Calculated properties

We ran LDA on Nb5C2 (niobium carbide) (C2/c, monoclinic) and found that its V/N is 14.2 A^3/atom. We ran r2SCAN+rVV10 on SrPb2Bi intermetallic (P4/mmm, tetragonal) and found that its incompressibility is 43 GPa.